Calculated properties

[DFT-PBEsol] AgCu6In [P-6m2], neutral O interstitial, 24-atom cell: average DOS within approximately ±0.4 eV of the Fermi level = 0.276 states/eV per atom
[DFT-r2SCAN] (100)-oriented tetragonal NiHf2 surface [I4/mcm, No. 140], film 9.5 angstroms in thickness: calculated VBM–CBM gap = 0.00 eV; vs expt.: bulk NiHf2 (C16, I4/mcm): band gap 0 eV (a metal, no gap)
[DFT-r2SCAN] tetragonal In2SbBi [P-4m2, No. 115], neutral antisite antimony on the indium sublattice (Sb_In), 32-atom host supercell: average outward displacement of the defect's nearest neighbors = 0.111 angstrom, max. displacement of host atoms = 0.131 angstrom
[SOGGA] (100)-oriented monoclinic AgPdF4 surface [C2/m, No. 12], film 7.1 angstroms in thickness (remark: doubtful): work function = 6.43 eV
[r2SCAN+SOC] (001)-oriented tetragonal AlIr4 surface [I4/m, No. 87], film 9.6 angstroms in thickness: γ_surf = 2.94 J m⁻²
[DFT-r2SCAN] rhombohedral IrAl15Pd16 [R3, No. 146]: average DOS within approximately ±0.4 eV of the Fermi level = 0.358 states/eV per atom
[DFT-PBEsol] (100)-oriented tetragonal Rb2PBr5 surface [I4mm, No. 107], film 19.3 angstroms in thickness: calculated minimum direct energy gap = 2.219 eV
[TM] tetragonal Fe4SrBaSe8 [P4/m, No. 83] (remark: not the ground state): calculated VBM–CBM gap = 0.00 eV
[SevenNet-0 (machine-learned potential)] monoclinic Ni7CuAg2Ca2 [Pm, No. 6]: bulk modulus K = 110 GPa
[DFT-r2SCAN] monoclinic In5Co2Zr2Hf2 [P2/m, No. 10], neutral antisite zirconium on the cobalt sublattice (Zr_Co), 33-atom host supercell: average DOS within approximately ±0.4 eV of the Fermi level = 0.567 states/eV per atom
[DFT-r2SCAN] Ba2IrCuO6 [Fm-3m], Co substituting for Cu, 1 in 4 (remark: doubtful: the run may have ended in a false, metastable or unconverged electronic or spin state): unit-cell edge length a = 8.054 angstrom, mean distance between the dopant and its 6 nearest neighbours = 2.062 angstrom, lattice volume change on a per-atom basis = -0.444 %
[DFT-PBEsol] orthorhombic AlAu2Ca [Pnma, No. 62], zinc at the aluminum position (Zn_Al), 1 in every 8 substituted: substitutional energy = 0.44 eV
[MACE-MPA-0 (machine-learned potential)] cubic ZnAgPd2 [Fm-3m, No. 225], cobalt at the palladium position (Co_Pd), 1 in every 16 substituted: substitutional energy = 1.51 eV
[DFT-PBEsol] (311)-oriented cubic Mn3Ge surface [Pm-3m, No. 221], film 4.3 angstroms in thickness (remark: doubtful): work function = 4.32 eV
[SevenNet-0 (machine-learned potential)] hexagonal aluminum diboride [P6/mmm, No. 191]: volume = 8.6 Å^3/atom
[DFT (LDA)] VSnS4 [C2/m], sheet, 2 layers: work function = 6.22 eV